Computed values

| crystal | space group | system | functional | remark | direct nonradiative multiphonon electron capture cross section at room temperature, initial charge state +2 [cm²] |
|---|---|---|---|---|---|
| HfZrO4 | Pc | F on O's site next to interstitial H, on the O site with 1 Hf + 2 Zr neighbours at a mean 2.11 Å, net spin 0 μB at charge +2 and 1 μB at charge +1 | r²SCAN + one-dimensional multiphonon theory with HSE06 coupling | one charge is never the lowest (negative U); the pair isn't bound at some charges; from an extrapolated curve; near or past the s-wave limit, so it only shows fast capture; such values missed their lab check badly, and real capture can be far faster | 2.2e-13 |